First-principles data

[HSE06] monoclinic zirconium(IV) oxide (space group P21/c, #14), pair made of a gallium dopant on a zirconium site and a niobium dopant on a zirconium site (Ga_Zr–Nb_Zr), charge +1, spin 1/2, about C1 symmetry, nucleus: Zr with 7 O at 2.04 to 2.27 Å, 2.27 Å from the atom with the most spin (remark: a lower, rearranged state exists; the isotropic part lacks core polarization): ⁹¹Zr anisotropic hyperfine coupling constant b (A∥ = a + 2b) = 0.62 MHz